First-principles data

- orthorhombic Ho2ScTaO7 (holmium scandium tantalum oxide) (space group Imma, no. 74): r²SCAN (remark: 4f moments left out) net magnetization 0.00 μB/atom